Formula, System, Theory, Remark, Result
"V_O near the a-SiO2/a-InGaZnO4 interface, model 2", "6.4 Å into the amorphous InGaZnO4 from interface 2, total charge +2, reaction: H in the O vacancy + H on a nearby anion → the vacancy + H2", HISS, one path at one site in one model; not checked against measurements, "forward activation energy 1.37 eV; back-reaction barrier, Eb,rev 0.53 eV; reaction energy 0.83 eV"
N(Ga)2(Al) dangling-bond defect near the interfaces of Si3N4 with the polar faces of Al0.25Ga0.75N, "0.8 Å into the Al0.25Ga0.75N from interface 2, the N face, (000-1), of Al0.25Ga0.75N against Si3N4, total charge +1, reaction: N-H + H on an anion → bare N + H2", hybrid DFT (HSE06), "one path at one site in one model; an end point may not be fully relaxed; more than one step, with one saddle converged; the path dips below its start; a lower spin state wasn't relaxed; not checked against measurements", forward activation energy 5.98 eV
Ge3≡Ge• dangling bond near the GeO2/Ge(001) interface, "1.5 Å into the Ge from interface 2, total charge +1, reaction: Ge-H + H on an anion → bare Ge + H2", HISS, one path at one site in one model; the reactants have a lower arrangement; not checked against measurements, forward activation energy 0.96 eV
regular Si–Si bond near the Si(001)/SiO2 interface, "0.2 Å into the amorphous SiO2 from interface 2, total charge 0, reaction: Si-Si + H2 → Si-H + H-Si", HISS, one path at one site in one model; a route with other bond changes is lower; not checked against measurements, "forward activation energy 2.69 eV; back-reaction barrier, Eb,rev 2.39 eV"